First-principles data

formula & symmetry & case & theory & result \\
\hline
MnFePtNi9 & P4mm & -3.6% biaxial strain in the (001) plane, other dimensions held & DFT (PBEsol) & average DOS within approximately ±0.4 eV of the Fermi level 1.205 states/eV per atom; spin polarisation of the electronic states near the Fermi level -17.42 %; maximum atom-resolved spin moment 2.881 μB; energy difference ΔE with respect to the unstrained lattice 47.45 meV/atom; average of the two in-plane principal stresses (tension taken as positive) -21.04 GPa \\
HfScIr$_{2}$ & P4$_{2}$/mmc, #131 & - & DFT (PBEsol) & average DOS within approximately ±0.4 eV of the Fermi level 0.692 states/eV per atom; max. Γ phonon freq. (computed cell) 294.6 cm-1; ΔE relative to the Fm$\bar{3}$m configuration 6.095 meV/atom \\